Computed values

Co4 Ga1 Ge1 Mn2 in R-3m by r²SCAN => minimum cobalt–germanium bond distance d_min 2.44 Å, minimum manganese–cobalt bond distance d_min 2.44 Å, minimum cobalt–gallium bond distance d_min 2.47 Å
Ca1 In1 Y1 Zn1 in P4mm by r²SCAN => minimum yttrium–zinc bond distance d_min 3.07 Å, minimum calcium–zinc bond distance d_min 3.20 Å, minimum yttrium–indium bond distance d_min 3.26 Å
Be1 K1 Pu1 Se3 in P21/m by r2SCAN+rVV10 => minimum beryllium–selenium bond distance d_min 2.18 Å, minimum plutonium–selenium bond distance d_min 2.88 Å, minimum potassium–selenium bond distance d_min 3.28 Å
Al3 Pt4 Sn1 Y2 in P-4m2 by r²SCAN => minimum platinum–aluminum bond distance d_min 2.41 Å, minimum platinum–tin bond distance d_min 2.64 Å, minimum yttrium–platinum bond distance d_min 3.17 Å
Fe1 Zr2 in Pnma by r²SCAN => minimum zirconium–iron bond distance d_min 2.65 Å
As4 Mg1 Ni6 in P-6m2 by r²SCAN => minimum nickel–arsenic bond distance d_min 2.29 Å, minimum magnesium–arsenic bond distance d_min 2.81 Å
C10H11N3O3 in P-1 by r2SCAN+rVV10 => minimum carbon–hydrogen bond distance d_min 1.08 Å, minimum oxygen–nitrogen bond distance d_min 1.23 Å, minimum carbon–nitrogen bond distance d_min 1.32 Å, minimum carbon–oxygen bond distance d_min 1.41 Å
Cl7 Ir1 K3 in Cm by r2SCAN+rVV10 => minimum iridium–chlorine bond distance d_min 2.30 Å, minimum potassium–chlorine bond distance d_min 3.05 Å
Mg1 Mn2 S4 in I41/amd by r²SCAN => minimum manganese–sulfur bond distance d_min 2.36 Å, minimum magnesium–sulfur bond distance d_min 2.44 Å
Cd2 H8 K3 Rb1 in P-3m1 by r²SCAN => minimum cadmium–hydrogen bond distance d_min 1.79 Å, minimum potassium–hydrogen bond distance d_min 2.46 Å, minimum rubidium–hydrogen bond distance d_min 2.75 Å
Cs2CuVS4 in Fddd by r2SCAN+rVV10 => minimum vanadium–sulfur bond distance d_min 2.17 Å, minimum copper–sulfur bond distance d_min 2.28 Å, minimum cesium–sulfur bond distance d_min 3.48 Å
C14H10BrF3O4 in P-1 by r2SCAN+rVV10 => minimum carbon–hydrogen bond distance d_min 1.08 Å, minimum carbon–oxygen bond distance d_min 1.20 Å, minimum carbon–fluorine bond distance d_min 1.34 Å, smallest carbon–carbon separation d_min 1.35 Å, minimum carbon–bromine bond distance d_min 2.02 Å
F3 Pt1 in R-3 by r²SCAN => minimum platinum–fluorine bond distance d_min 1.96 Å
Pd4 Si3 Sn1 Sr2 in P-4m2 by r²SCAN => minimum palladium–silicon bond distance d_min 2.47 Å, minimum palladium–tin bond distance d_min 2.65 Å, minimum strontium–palladium bond distance d_min 3.28 Å
Be1 I4 Li1 Rb1 in P21/m by r2SCAN+rVV10 => minimum beryllium–iodine bond distance d_min 2.40 Å, minimum lithium–iodine bond distance d_min 2.76 Å, minimum rubidium–iodine bond distance d_min 3.67 Å
Ta3C2As in P63/mmc by r²SCAN => minimum tantalum–carbon bond distance d_min 2.21 Å, minimum tantalum–arsenic bond distance d_min 2.65 Å
Cu1 F6 Zn2 in P21/c by r²SCAN => minimum copper–fluorine bond distance d_min 1.89 Å, minimum zinc–fluorine bond distance d_min 1.95 Å
Ca1 N2 O1 W1 in P1 by r²SCAN => minimum tungsten–nitrogen bond distance d_min 1.79 Å, minimum tungsten–oxygen bond distance d_min 1.87 Å, minimum calcium–oxygen bond distance d_min 2.27 Å
Ir1 Li2 Mn1 O6 in C2 by r2SCAN+U => minimum manganese–oxygen bond distance d_min 1.89 Å, minimum iridium–oxygen bond distance d_min 1.91 Å, minimum lithium–oxygen bond distance d_min 1.96 Å
NiSb2F8 in C2/c by r2SCAN+U => minimum antimony–fluorine bond distance d_min 1.89 Å, minimum nickel–fluorine bond distance d_min 1.98 Å
In3 Rh4 Y1 in P4/mmm by r²SCAN => minimum rhodium–indium bond distance d_min 2.77 Å, minimum yttrium–rhodium bond distance d_min 2.87 Å
Pt2VSe6 in P21/m by r2SCAN+rVV10 => minimum vanadium–selenium bond distance d_min 2.47 Å, minimum platinum–selenium bond distance d_min 2.49 Å
Ag1 Au1 F8 H2 in C2/m by r2SCAN+rVV10 => minimum hydrogen–fluorine bond distance d_min 0.95 Å, minimum gold–fluorine bond distance d_min 1.91 Å, minimum silver–fluorine bond distance d_min 2.38 Å
La1 Rh2 Si2 in I4/mmm by r²SCAN => minimum rhodium–silicon bond distance d_min 2.40 Å, minimum lanthanum–silicon bond distance d_min 3.21 Å